Pt8Cu3Ag (P-4m2) by MACE-MPA-0 (machine-learned potential) → volume per atom 16.7 Å3/atom
Nb2Mo3Se10 (#8), two-dimensional (2D) nanosheet, 2 layers by BEEF-vdW → E_vac − EF 5.60 eV
Ge4S2SeTe (#160) by PBEsol → formation energy from the elements -0.21 eV atom⁻¹
TiO (#189) by LDA → average DOS within approximately ±0.4 eV of the Fermi level 0.281 states/eV per atom